Simulation summary

| compound | case | method | remark | result |
|---|---|---|---|---|
| Ru(0001) surface covered by disordered RuO2 with 3.8 OH/nm² (Ru native-oxide model) | tetrakis(dimethylamido)molybdenum adsorbed, supercell area of 1.57 nm² | r2SCAN+rVV10 | includes a change of the surface's moments; includes a rearrangement of the surface; one patch of a glass that a learned potential made | nearest-neighbour distance from the molecule's Mo to surface O 2.01 Å; nearest-neighbour distance from the molecule's N to surface Ru 2.09 Å; maximum relative elongation of the molecule's Mo–N bonds on adsorption 15 %; Bader charge of the adsorbate 1.19 e |
| a-MoO3 with 4.1 OH/nm² (Mo native oxide model) | MoO2Cl2 adsorbed on a full inhibitor layer of ethanol (bound by EtOH + OH* → C2H5O* + H2O; 3.4 per nm²), less one molecule per cell,, supercell area of 1.46 nm² | r2SCAN+rVV10 | one patch of a glass that a learned potential made | nearest-neighbour distance from the molecule's Mo to surface O 2.43 Å; precursor Mo height relative to the top of the undisturbed layer (highest heavy atom) -1.5 Å; Bader charge of the adsorbate -0.01 e |